DFT results

Task: estimate the r²SCAN+rVV10 result for a C atom (bonded to H, O and C) of intact adsorbed benzaldehyde on SiO2 (amorphous, dried, strained and exposed Si, free OH: 1.4/nm²) (surface coverage 0.69 nm⁻²) (remark: one small patch, and a learned potential made the glass; the surface is metastable, as it has a lower form; at best metastable, as a reacted form is lower).
Answer: r(C-H) 1.09 Å, r(C-O) 1.26 Å, d_C-C 1.43 Å and z − z(top heavy atom of the adsorbate-free surface) 0.0 Å